DFT results

Mg2MnWO6 (space group R3)
functional: derived from Berry phases for the Born charges (r2SCAN+U)
maximum principal value of the tungsten Born effective charge tensor: 7.11 e